Computed values

Compound & Symmetry & Method & Remark & CBM effective mass [m_e] \\
\hline
ordered InTe0.5S2.5 & P1 & revTPSS & - & 1.10 \\
Ga2 Po1 Se4 & I4/m & TASK & - & 0.36 \\
Na1 O1 Rb1 & F-43m & PBEsol & - & 0.33 \\
In1 N2 Y1 & I-42d & PBEsol & - & 0.36 \\
Rb1 S4 Sb2 Tl1 & C2 & r2SCAN & - & 0.65 \\
ordered Sr0.25Ca0.75Se2 & P2 & r2SCAN & doubtful & 0.17 \\
Cs2TeS2 & Cmc21 & PBEsol & - & 0.55 \\
KCaClBr2 & Cmcm & r2SCAN+D3(BJ) & - & 0.75 \\
Be2SbN3 & Cmc21 & PBEsol & - & 0.28 \\
H1 Sb1 Sr1 Zn1 & P3m1 & PBEsol & - & 0.23 \\
LiGaSnS4 & I-4 & r2SCAN+SOC & - & 0.42 \\
Au1 In1 S2 & I-42d & HSE06 & - & 0.07 \\
Br2 Pt1 Se1 & P21/m & TPSS & - & 0.52 \\
Li2CuAsS4 & I-42m & PBEsol & - & 0.38 \\
ordered Mg0.75Zn0.25Se & I-42m & r2SCAN & - & 0.20 \\
Bi3 I4 Sb1 Te4 & P3m1 & rVV10 & - & 0.35 \\
Cu8 F6 S1 & R-3 & LDA+U & doubtful: the gap is so narrow that the bands may be inverted & 0.53 \\
ordered Cs0.5Rb0.25K0.25H & P4/mmm & r2SCAN & - & 0.53 \\
Be1 Cl3 Cs1 & C2/m & r2SCAN & - & 0.42 \\
Ba2TlInSb2 & Cm & AK13 & doubtful & 0.77 \\
S1 Se1 Sr6 Te4 & C2/m & r2SCAN+D3(BJ)-ATM & doubtful & 0.38 \\
B3 N1 P2 & P3m1 & HSE06 & - & 0.48 \\
Au1 P1 Sr2 & Fm-3m & BLYP & - & 0.16 \\
SnGe2O6 & P-31m & r2SCAN+D3(BJ) & - & 0.23 \\
Bi1 Hf4 Ir4 Sb3 & P-43m & PBEsol & - & 0.13 \\
Al1 Ga1 S1 Te2 & Cc & LDA & - & 0.33 \\
Ba2 Cd1 F6 & Immm & r2SCAN & - & 0.59 \\
S3 Se3 Sn1 W2 & Cm & r2SCAN+D3(BJ) & doubtful & 0.51 \\
Ag3 Se4 Ta1 & P-43m & TASK & - & 1.52 \\
K1 Li2 P1 & R3m & HSE06 & - & 0.27 \\
AlIn3AsSb3 & Cm & HSE06 & - & 0.04 \\
Li1 Rh1 Se2 & R3m & r2SCAN & - & 0.50 \\